Computed values

| formula | symmetry | functional | remark | mixing energy relative to SiO2 and GeO2 in the P3221 structure [meV atom⁻¹] |
|---|---|---|---|---|
| Si2GeO6 | C2 | WC | doubtful: it includes the strain energy of another functional's geometry | 14.20 |